Simulation summary

formula  space group  system  functional  remark  result
SeOCl2  Pca2_1  -  TASK  -  average electron effective mass 2.02 m_0
As2SSe2  C2/m  at 0.5 GPa  LDA  -  average electron effective mass 0.14 m_0
Rh4AgPt2Ru  R-3m  -  PBEsol+DMFT  -  largest persistent d-electron local moment in the paramagnet 1.144 Bohr magnetons; highest instantaneous on-site magnetic moment of the d electrons 1.908 Bohr magnetons
Ga2ZnMgSc4  P4/mmm  -  r2SCAN-L  doubtful: it includes the strain energy of another functional's geometry  formation enthalpy -0.44 eV/atom
PbHgSe2  Pmc21  -  LDA  doubtful  average electron effective mass 0.49 m_0
CrSO4  C2/c  -  PBEsol  -  formation enthalpy -1.45 eV/atom
HgAgSbSe2  P2_1/m  -  LDA  -  computed band gap E_g 0.00 eV
PtTa7  I4/mmm  -  MACE-MPA-0 (machine-learned potential)  -  cell volume per atom 17.8 Å3/atom